* W₂SnS₅Te (space group Cm, no. 8), two-dimensional (2D) nanosheet, 1-layer-thick film: vdW-DF-C09 (remark: doubtful: it includes the strain energy of another functional's geometry) formation energy per atom -0.48 eV/atom
* ordered InP₀.₄As₀.₆ (space group C2, no. 5): PET-MAD-S 1.6 (machine-learned potential) formation energy per atom -0.38 eV/atom
* TiNbAl₆ (space group C2/m, no. 12): PBEsol formation energy per atom -0.42 eV/atom
* ordered Mg₁.₅Cd₀.₅Ge (space group Pn3̄m, no. 224): PET-OMat-S (machine-learned potential) formation energy per atom -0.18 eV/atom
* VPd₂NiGe₂ (space group P4̄m2, no. 115): PBEsol formation energy per atom -0.27 eV/atom
* Pb₄CdS₃Se₂ (space group R3m, no. 160): LDA (remark: doubtful: it includes the strain energy of another functional's geometry) formation energy per atom -0.53 eV/atom
* Zr₃Ni (space group Cmcm, no. 63): LDA (remark: doubtful: it includes the strain energy of another functional's geometry) formation energy per atom -0.22 eV/atom
* BaSr3Sn2O8 (space group Cm): LDA (remark: doubtful: it includes the strain energy of another functional's geometry) formation energy per atom -2.88 eV/atom
* HfW₂TiO₈ (space group Imm2, no. 44): PBEsol formation energy per atom -2.55 eV/atom
* SrGaN (space group P4/nmm, no. 129): HSE06 (remark: doubtful: it includes the strain energy of another functional's geometry) formation energy per atom -0.59 eV/atom
* Au2GaSn2 (space group Cmc21): PBEsol formation energy per atom -0.15 eV/atom
* YNiB4 (space group I4/mmm): r2SCAN formation energy per atom -0.64 eV/atom
* Co3Pt (space group I4/mmm): MACE-MPA-0 (machine-learned potential) formation energy per atom -0.06 eV/atom
* Ag₃Cu (space group R3̄m, no. 166): r2SCAN formation energy per atom 0.07 eV/atom
* Ga₄As₃Bi (space group P4̄3m, no. 215): r2SCAN formation energy per atom -0.29 eV/atom
* CsHg2TlTe2Se2 (space group C2): PBEsol+D3(BJ) formation energy per atom -0.30 eV/atom